Simulation summary

r2SCAN+rVV10 predicts that AlN(0001) with F at three quarters of a monolayer relative to top Al, after HF adsorption of 1.0 per nm² (1.00 nm² cell) (remark: a rebuilt layer, which a real surface needn't reach; from a provisional projection; the polar slab has an unscreened field) has an ICOHP(H-F), mean for added H bonded to 1 F of -6.26 eV and a mean ICOBI per H–F bond, added H with 1 F neighbors of 0.44.